{"formula": "gaseous Mo(iPr-amd)(C3H7N)Cl3 (C3H7N has SMILES CC(C)[N-2])", "case": "from the crystal with space group P21/c, 8 formula units per primitive cell, hypothetical packing copied from the W analogue, an ordered model of a disordered crystal", "xc": "rev-vdW-DF2", "μ [D]": 5.97, "mean Mo-Cl bond length [Å]": 2.364, "mean Mo-N bond length [Å]": 2.023}
{"formula": "gaseous Sn(CH2)(CH3)3", "xc": "ωB97X-D3(BJ)", "μ [D]": 0.20}
{"formula": "gaseous TaH3CpBr", "xc": "ωB97X-D3(BJ)", "μ [D]": 3.95}
{"formula": "gaseous ScCl2F", "xc": "ωB97X-D3(BJ)", "μ [D]": 0.47}
{"formula": "gaseous Mg(C2H12B2N)2(dme) (C2H12B2N has SMILES [BH3-][N+]([BH3-])(C)C)", "case": "from the C2/c structure with 4 formula units per primitive unit cell", "xc": "rev-vdW-DF2", "μ [D]": 5.36, "harmonic wavenumber of the lowest-frequency vibrational mode [cm^-1]": 46, "mean Mg-O bond length [Å]": 2.166, "mean Mg-B bond length [Å]": 2.534}
{"formula": "gaseous Ru(OOH)Cl3", "xc": "ωB97X-D3(BJ)", "μ [D]": 3.36}
{"formula": "gaseous Li4(C4F9O)4 (C4F9O has SMILES [O-]C(C(F)(F)F)(C(F)(F)F)C(F)(F)F)", "case": "from the P21/c structure with 4 formula units per primitive unit cell", "xc": "rev-vdW-DF2", "μ [D]": 0.00, "mean Li-F bond length [Å]": 2.386, "mean Li-O bond length [Å]": 1.962, "mean bridged Li-Li distance [Å]": 2.755}
{"formula": "gaseous RhHCpF(CO)", "xc": "ωB97X-D3(BJ)", "μ [D]": 5.22}
{"formula": "gaseous Co(CH2CHCH2)(SiH2Cl)Cl(CO)2", "xc": "ωB97X-D3(BJ)", "remark": "a species has a lower, rearranged form", "μ [D]": 3.46}
{"formula": "gaseous Ti(CH3C(O)O)Br3", "xc": "ωB97X-D3(BJ)", "μ [D]": 4.18}
{"formula": "gaseous WO2(OH)Cl", "xc": "ωB97X-D3(BJ)", "μ [D]": 3.18}
{"formula": "gaseous WO2(OOH)Cl", "xc": "ωB97X-D3(BJ)", "μ [D]": 3.07}